Computed values

Compound; Symmetry; Case; Method; Remark; Result; experimental value
Ta2Te2SeS; P3m1, no. 156; -; PET-OMat-S (machine-learned potential); doubtful: it includes the strain energy of another functional's geometry; mixing energy relative to Ta2Se3S and Ta2Te3S in the P3m1 structure 5.397 meV/atom; -
Sr2HfSnO6; I4/m, no. 87; (100) face, t_film = 5.7 Å; MACE-MPA-0 (machine-learned potential); -; surface energy γ 1.0 J/m^2; -
β-Si3N4; P63/m; (0001) surface, 4.4 Å film; PBEsol; -; EA 4.7 eV; Si3N4 (amorphous): electron affinity = 2.1 eV
BiSbSeTe2; Cm, no. 8; (010) face, t_film = 4.2 Å; LAK; -; EA 3.4 eV; -
HgGeSe2; Pmn21, no. 31; (100) face, t_film = 7.8 Å; PBEsol; -; ionization energy 5.5 eV; -
In2GaTe2S2; Pm; -; PBE; -; average volume per atom 30 Å3/atom; -
Pb3SSeTe; P3m1, no. 156; -; PBE; -; "unit cell dimension a 4.427 Å; c lattice constant 10.85 Å"; -
Al3PSb2; Imm2; (100) surface, 4.2 Å film; PET-OMAD-S+D3(BJ) (machine-learned potential); -; surface energy γ 0.8 J/m^2; -
CoNi2Si6; I4/mmm, no. 139; (100) face, t_film = 7.6 Å; PBEsol; -; WF 5.0 eV; -
CuO; P42/mmc; (101) surface, 7.6 Å film; PBEsol; -; WF 5.4 eV; CuO (tenorite, C2/c): work function = 5.3 eV
Zn2Cd6S3Se5; Cm; -; HSE06; -; theoretical band gap Eg 1.7 eV; -
GeCSi4; P-1, no. 2; -; PBEsol; -; average volume per atom 17 Å3/atom; -
Mg2AgZn; Fm-3m, no. 225; (110) face, t_film = 14.1 Å; PBE+D3(BJ); -; mean density of states in a window of roughly ±0.2 eV centred on EF 0.343 states/eV per atom; -
In9AlGa2Te3Se9; P31m, no. 157; -; HSE06+D3(BJ); -; theoretical band gap Eg 0.9 eV; -
Co2NiSi6; I4/mmm; (100) surface, 7.6 Å film; r2SCAN; -; mean density of states in a window of roughly ±0.2 eV centred on EF 0.515 states/eV per atom; -
Hf4SnGeSi2O16; P-4m2; neutral O vacancy (site 2 of 4), 24-atom cell, from the pure elements; MACE-MPA-0 (machine-learned potential); -; ΔEf 3.7 eV; -